Crystal, Functional, Remark, "Log10 of the rate constant in cm³ molecule⁻¹ s⁻¹ (100 °C, high-pressure limit)", "Log10 of the rate constant in cm³ molecule⁻¹ s⁻¹ (200 °C, high-pressure limit)", "Log10 of the rate constant in cm³ molecule⁻¹ s⁻¹ (300 °C, high-pressure limit)", "Log10 of the rate constant in cm³ molecule⁻¹ s⁻¹ (400 °C, high-pressure limit)"
gas-phase protolysis Si(CH3)3(N(CH3)2) + CH3OH → Si(CH3)3(OCH3) + HN(CH3)2, transition-state theory with Eckart tunneling on ωB97M-V//ωB97X-D3(BJ), this method missed its lab check on rates, -25.5, -23.3, -21.8, -20.8
gas-phase insertion pathway from SiF4 + SiCl2 to SiCl2FSiF3, transition-state theory with Eckart tunneling on PBE0-D3(BJ)//ωB97X-D3(BJ), the same calculation in ωB97M-V missed its lab check on rates; may be far slower at low pressure, -23.0, -21.1, -19.9, -19.0